Computed values

| Formula | Space group | System | Method | Result |
|---|---|---|---|---|
| CdCu2O3 | Pmmn | - | GGA-PBEsol | D(E) averaged from about 0.4 eV below to about 0.4 eV above EF 0.290 states/eV per atom |
| TaVSi₆C₈ | Pm | +1.5% strain applied along the [100] axis | LAK | D(E) averaged from about 0.4 eV below to about 0.4 eV above EF 0.171 states/eV per atom; spin polarization near the Fermi level 10.81 %; maximum local spin moment 0.955 μB |